DFT results

Calculations on a surface Zn atom (bonded to 3 O; 1.7 Å below the adsorbate-free surface's top heavy atom) beside intact adsorbed SiMe3(NHSiMe3) on bare amorphous InGaZnO4 (coverage 0.86 per nm²) with HSE06 ΔSCF on r2SCAN+rVV10 geometries (remark: its lab check passed, but had no case like this; one small patch, and a learned potential made the glass; a bond of the surface opens) yield a Zn 2p3/2 CLS relative to the substrate component of 0.89 eV.
Calculations on a surface Zn atom (bonded to 4 O; 1.3 Å below the adsorbate-free surface's top heavy atom; one of 2 alike) beside intact adsorbed acetic acid on hydroxylated wurtzite ZnO(0001) surface with 5.6 OH per nm² in bridge sites (adsorbate coverage of 0.92 per nm²) with PBEsol ΔSCF on r2SCAN+rVV10 geometries (remark: the slab has an unscreened polarization field; the slab's own field lowers the top's lines by roughly 0.2 eV against the substrate's; at best metastable, as a reacted form is lower; a bond of the surface opens) yield a Zn 2p3/2 CLS relative to the substrate component of 0.36 eV.